* hexagonal Al$_5$W (P6$_3$22): r²SCAN with spin–orbit coupling (remark: not checked against measurements) electron-phonon coupling constant λ 0.169, transport electron-phonon coupling constant λ_tr (along a) 0.164, transport electron-phonon coupling constant λ_tr (along c) 0.181, logarithmic average phonon energy ω_log 25.7 meV
* O interstitial at the coincidence-site-lattice interface between NiAl(110) and Ta-terminated TaN(0001) with the WC structure, area per solute 1.51 nm², supercell with 13:20 surface cells, rotation angle 16.1°, in-plane strains in TaN of 1.5% and -0.6%: RPBE (remark: not checked against measurements; an idealized interface, with no sites tried inside the TaN) segregation energy from an interstitial site in bulk NiAl (negative if bound) (most stable site) -2.26 eV
* a-Si$_3$N$_4$ surface bearing 4.3 NH$_2$ groups and 4.3 NH groups per nm², reaction N-H* + HfCp(NMe2)3 → N-Hf(C5H5)(NMe2)2* + HNMe2 (HfCp(NMe2)3 = (cyclopentadienyl)tris(dimethylamido)hafnium) at a full inhibitor layer of trichloro(propyl)silane (bound by Si(nPr)Cl3 + H* → SiC3H7Cl2* + HCl; 2.6 per nm²), less one molecule per cell,, lateral cell area 1.16 nm², under 10 Pa of gas: transition-state theory on r²SCAN+rVV10 (remark: not checked against measurements; its edge-sharing tetrahedra may be unusually reactive; one patch of a glass that a learned potential made; the slab has a lower form; with estimated vibrations) log10 of the net rate per site in s⁻¹, ignoring competing reactions (150 °C) -20.5, log10 of the net rate per site in s⁻¹, ignoring competing reactions (250 °C) -17.9, log10 of the net rate per site in s⁻¹, ignoring competing reactions (350 °C) -16.1
* a single Ru adatom on W(110) with Si in a quarter of its top layer: r²SCAN+rVV10 (remark: the added element's arrangement is assumed) distance to the nearest W atom (at the easiest hop's saddle) 2.33 Å, height above the clean surface's outermost atom (at the easiest hop's saddle) 1.80 Å, Bader charge (at the easiest hop's saddle) -0.46 e, magnitude of its Hirshfeld spin moment (at the easiest hop's saddle) 0.69 μB